First-principles data

According to rev-vdW-DF2//r²SCAN+rVV10, the etch step (*O)2SiF2 + HF(g) + HF(g) → (*O)SiF3 + *OH + HF(g) (HF breaking the Si-O back bond, with a second HF as the proton's relay) on a-SiO2 with a surface fluorine concentration of 4.1 at./nm² (reacting Si: initial d(Si-F) = 1.56, 1.58 Å, d(Si-O) = 1.60, 1.61 Å, 1.61 Å bond broken, 1.45 nm² supercell) (remark: r2SCAN+rVV10 missed its lab check on barriers; one patch of a glass that a learned potential made; one site of one small amorphous model; the surface is metastable, as it has a lower form) has a TS energy relative to isolated reactants of -0.03 eV and a reverse barrier from the adsorbed products of 0.73 eV.

At the rev-vdW-DF2//r²SCAN+rVV10 level, the reaction [CH2O]* + Mo(NtBu)2(NMe2)2 → NMe2* + [CH2O]Mo(NtBu)2(NMe2)* (Mo(NtBu)2(NMe2)2 = bis(tert-butylimido)bis(dimethylamido)molybdenum) at a full inhibitor layer of trimethoxy(propyl)silane (bound by Si(nPr)(OMe)3 → SiC5H13O2* + CH2O* + ½ H2; 2.0 per nm²) on pristine W(110) (A = 1.48 nm² per cell) (remark: not checked against measurements; an unconfirmed saddle) shows an E_TS relative to the separated reactants of 2.00 eV and an activation energy E_a referenced to the adsorbed state of 2.76 eV.

At the r²SCAN+rVV10 level, the reaction [C8H20NSi]* + HfCl4 → Cl* + [C8H20NSi]HfCl3* at a full inhibitor layer of butyl(dimethylamino)dimethylsilane (bound by SiMe2(nBu)(NMe2) → SiC8H20N* + ½ H2; 1.3 per nm²) on pristine Cu(111) (A = 1.48 nm² per cell) (remark: not checked against measurements) shows an E_TS relative to the separated reactants of 0.54 eV, an activation energy E_a referenced to the adsorbed state of 1.11 eV and a ΔE_rxn (separated reactants → adsorbed products) of 0.28 eV.

At the r²SCAN+rVV10 level, the reaction Hf(NMe2)4 → Hf(NMe2)3* + NMe2* (Hf(NMe2)4 = tetrakis(dimethylamido)hafnium) at a full inhibitor layer of hexafluoroacetylacetone (enol) (bound by Hhfac → C5HO2F6* + ½ H2; 2.5 per nm²) on pristine Ru(0001) (A = 1.57 nm² per cell) (remark: not checked against measurements; an unconfirmed saddle; the inhibitors move aside, over an unknown barrier) shows an E_TS relative to the separated reactants of 1.17 eV, an activation energy E_a referenced to the adsorbed state of 2.04 eV and an increase in TS energy caused by the inhibitor, relative to the uninhibited surface, each at its best site of 4.36 eV.

According to rev-vdW-DF2//r²SCAN+rVV10, the reaction O-H* + MoCl5 → O-MoCl4* + HCl at a full inhibitor layer of pyrrole (bound by pyrrole + OH* → C4H4N* + H2O; 2.7 per nm²) on amorphous Al2O3 with 7.2 OH per nm² (1.11 nm² cell) (remark: not checked against measurements; from a constrained structure, not a true saddle; one patch of a glass that a learned potential made; the slab has a lower form; the true top may be higher) has an E_TS relative to the separated reactants of -0.85 eV, an activation energy E_a referenced to the adsorbed state of 0.39 eV and an increase in TS energy caused by the inhibitor, relative to the uninhibited surface, each at its best site of 0.17 eV.

At the r²SCAN+rVV10 level, the reaction Si-H + HF → Si-F + H2 of one molecule with one Si-H bond in hydrogenated amorphous silicon nitride (a-SiN:H, 20 at.% H, Si44N62H26 supercell) (at one bond of length 1.48 Å chosen for a low saddle-point energy, nearest-neighbour distances of the attacked Si 1.48 Å (H) and 1.69, 1.72, 1.78 Å (N), leaving H coordinated to 1 Si) (remark: barely checked against measurements; the glass is a bond-switching model; other bonds change too; probably about 0.2 eV too low, to judge by coupled cluster on molecules) shows a saddle-point energy (isolated molecule + pristine glass taken as zero) of 0.41 eV and an activation barrier ΔE‡ referenced to the molecule's most stable precursor state at the bond of 1.27 eV.

At the HSE06-D3(BJ)//r²SCAN+rVV10 level, the reaction FC6H4NH2 → C6H5FN* + H* (by N-H scission, opening one of the surface's Si-N bonds) on a-Si3N4 slab terminated by NH2 (4.3 nm⁻²) and NH (4.3 nm⁻²) (A = 1.16 nm² per cell) (remark: r2SCAN+rVV10 missed its lab check on barriers; a lower path may exist; its edge-sharing tetrahedra may be unusually reactive; one patch of a glass that a learned potential made; the slab has a lower form) shows an E_TS relative to the separated reactants of 0.59 eV.

At the HSE06-D3(BJ)//r²SCAN+rVV10 level, the reaction [C4H9S]* + MoO2Cl2 → Cl* + [C4H9S]MoO2Cl at a full inhibitor layer of butanethiol (bound by BuSH + OH* → C4H9S* + H2O; 5.2 per nm²) on amorphous InGaZnO4 with 6.9 OH/nm² (A = 1.16 nm² per cell) (remark: not checked against measurements; one patch of a glass that a learned potential made; the slab has a lower form; the top may be a constrained point on the way into the layer) shows an E_TS relative to the separated reactants of -0.23 eV.

According to rev-vdW-DF2//r²SCAN+rVV10, the reaction [C5H9O2]* + Ru(EtCp)2 → EtCp* + [C5H9O2]Ru(EtCp)* (Ru(EtCp)2 = bis(ethylcyclopentadienyl)ruthenium) at a full inhibitor layer of pivalic acid (bound by tBuCOOH → C5H9O2* + ½ H2; 3.9 per nm²) on pristine (100) surface of TiN (A = 1.78 nm² per cell) (remark: not checked against measurements; from a constrained structure, not a true saddle; the reference layer relaxed to a lower form) has an E_TS relative to the separated reactants of 10.03 eV.

According to HSE06-D3(BJ)//r²SCAN+rVV10, the reaction O-H* + HfCp(OMe)3 → O-Hf(OMe)3* + CpH (HfCp(OMe)3 = (cyclopentadienyl)trimethoxohafnium) at a full inhibitor layer of bis(dimethylamino)dimethylsilane (bound by SiMe2(NMe2)2 + H* → SiC4H12N* + C2H7N; 1.7 per nm²) on amorphous HfO2 with 6.7 OH per nm² (1.19 nm² cell) (remark: not checked against measurements; one patch of a glass that a learned potential made) has an E_TS relative to the separated reactants of 0.23 eV, an activation energy E_a referenced to the adsorbed state of 1.18 eV, an increase in TS energy caused by the inhibitor, relative to the uninhibited surface, each at its best site of 1.83 eV, a ΔE_rxn (separated reactants → adsorbed products) of -1.90 eV and a net reaction energy with reactants and products at infinite separation of -1.44 eV.

According to r²SCAN+rVV10, the reaction MoCp2H2 → MoH(C5H5)2* + H* (MoCp2H2 = bis(cyclopentadienyl)dihydridomolybdenum) at a full inhibitor layer of acetylacetone (enol) (bound by Hacac → C5H7O2* + ½ H2; 3.3 per nm²) on pristine Mo(110) (A = 1.54 nm² per cell) (remark: not checked against measurements; a structure isn't fully relaxed; the top may be a constrained point on the way into the layer) has an E_TS relative to the separated reactants of 5.48 eV and an increase in TS energy caused by the inhibitor, relative to the uninhibited surface, each at its best site of 8.75 eV.

According to rev-vdW-DF2 on r²SCAN+rVV10 geometries, the reaction Si-CH3 + HF → Si-F + CH4 of one molecule with one Si-CH3 bond in organosilicate glass (SiCOH) with two methyl groups to three Si (modelled as Si27C18O45H54) (at one 1.83 Å bond picked as typical, with the attacked Si bonded to 3 O and 1 C, and the leaving C to 3 H and 1 Si at angles of 110°, 110° and 113° to the bond) (remark: barely checked against measurements; the glass is a bond-switching model; probably about 0.2 eV too low, to judge by coupled cluster on molecules) has a saddle-point energy (isolated molecule + pristine glass taken as zero) of 1.38 eV and an activation barrier ΔE‡ referenced to the molecule's most stable precursor state at the bond of 1.83 eV.

At the rev-vdW-DF2 on r²SCAN+rVV10 geometries level, the reaction Si-H + H2 → Si-H + H2 of one molecule with one Si-H bond in hydrogenated a-SiC containing 42 atom % H (Si40C44H60 supercell) (evaluated at one typical 1.48 Å bond, with the attacked Si centre forming one Si–H bond (1.48 Å) and three Si–C bonds (1.85, 1.87, 1.89 Å), and the displaced H linked to 1 Si) (remark: barely checked against measurements; the glass is a bond-switching model; other bonds change too; probably about 0.2 eV too low, to judge by coupled cluster on molecules) shows a saddle-point energy (isolated molecule + pristine glass taken as zero) of 2.71 eV and an activation barrier ΔE‡ referenced to the molecule's most stable precursor state at the bond of 2.82 eV.